Simulation summary

triclinic Sn4Ge4SeS7 [P1] was studied in HSE06 hybrid DFT (remark: doubtful: it includes the strain energy of another functional's geometry), where its alloy formation enthalpy from the P21/c parent compounds SnGeS2 and SnGeSe2 equals 1.941 meV atom⁻¹.